negatively charged NV center in diamond with back-site silicon at a strain of (+1%, −2%, −0.5%) | r2SCAN energies of spin-polarised determinants | zero-spin state above the triplet: 0.20 eV